First-principles data

NbSi₂ (niobium disilicide) [No. 180], off-center Cl_Nb by r²SCAN + defect scattering theory (remark: not checked against measurements) => Δρ0,avg/c in the dilute limit 70.6 μΩ cm per at.%, specific residual resistivity along the a axis (dilute limit) 87.4 μΩ cm per at.%, specific residual resistivity along the c axis (dilute limit) 36.9 μΩ cm per at.%
HfZrO4 [Pc], interstitial H next to interstitial H, polar orthorhombic phase, Hf and Zr in alternate (001) planes, charge 0, C1 symmetry, local vibrational mode: the 2nd highest of 4, a rattling of H2 mixed with its rotation, which is far from harmonic by HSE06 at r²SCAN's lattice => harmonic wavenumber 1175 cm^-1